Bi1 Pb1 Pd5 [P4/mmm, tetragonal] | OFR2 | calculated Eg: 0.00 eV
Ag4 Ca1 P2 [P4_2/mnm, tetragonal], (001) surface plane, 10.2 Å thin film | v2-sregTM | WF: 4.52 eV
MgNiN [P4/mmm], (110) surface, 11.0 Å film | HSE06 | calculated Eg: 0.00 eV
Pb3 S2 Te1 [C2/c, monoclinic], (010) surface plane, 19.5 Å thin film | PBEsol | calculated lowest direct band-gap energy E_dir: 0.245 eV
Ba1 O4 W1 [C2/c, monoclinic], iridium on the tungsten site, on 1 of 4 sublattice sites | sX-LDA | calculated maximum gap around the Fermi energy: 1.668 eV | calculated highest occupied to lowest unoccupied eigenvalue gap: 1.668 eV | net μ_spin per cell: 1 μB | largest atomic spin magnetic moment: 0.453 μB
N1 Ti1 Zr1 [Pmmn, orthorhombic], (100) surface plane, 9.5 Å thin film | rMS-RPBEl | WF: 2.66 eV
Sr2Au3AgAl4 [C222] | vdW-DF3-opt2 | density of states within about 0.4 eV of the Fermi energy: 0.479 states/eV per atom
F3 Ir1 [R-3c, rhombohedral], (11-20) surface plane, 9.9 Å thin film | PET-MAD-S 1.6 (machine-learned potential) | specific surface energy: 1.51 J/m^2